compound & symmetry & case & theory & remark & result \\
\hline
Y$_2$Sc$_2$GaN$_5$ & R$\bar{3}$m, rhombohedral & neutral point defect Sc$_{i}$, relative to the pure elements, supercell of 30 atoms & AM05 & doubtful: it includes the strain energy of another functional's geometry & formation energy 0.69 eV \\
YIr$_6$Ge$_3$Si & P$\bar{6}$m2, hexagonal & neutral point defect Ir$_{i}$, relative to the pure elements, supercell of 33 atoms & PET-OMAD-S (machine-learned potential) & - & formation energy 3.90 eV \\
Ni$_2$AuSn$_4$ & R$\bar{3}$m, rhombohedral & point defect Li$_{Au}$, 1 out of 4 & PBEsol & - & density of states within about 0.4 eV of the Fermi level 0.376 states/eV per atom \\
Ti$_2$VFe(110) surface & P4/mmm, tetragonal & 4.1-Å-thick slab & PBEsol & - & density of states within about 0.2 eV of the Fermi level 1.325 states/eV per atom \\